First-principles data

When monoclinic Bi2Mn4O11 (No. 12) is calculated with r2SCAN, the largest spin moment on one atom is 2.810 μB. We ran HSE06@PBE on monoclinic In2Au2O3S3 (No. 5) (+2% biaxial strain in the (100) plane, other dimensions held) and found that its computed smallest direct gap is 1.351 eV. We ran LDA on half-Heusler yttrium platinum bismuth and found that its lowest optical phonon at the zone centre (negative if imaginary) is 127.8 cm⁻¹. We ran PBE+D3(BJ) on 1T-titanium(IV) selenide (No. 164) and found that its lowest optical phonon at the zone centre (negative if imaginary) is 140.3 cm⁻¹.